Computed values

* gas-phase abstraction pathway from SiH<sub>2</sub>Cl<sub>2</sub> + GeH<sub>3</sub> to SiH<sub>2</sub>Cl + GeH<sub>3</sub>Cl: ωB97X-D3(BJ) Ge-Cl distance (new bond in the second product) 2.15 Å, Ge-Cl Mayer bond order (new bond in the second product) 1.01, Hirshfeld charge on the Ge in the second product 0.33 e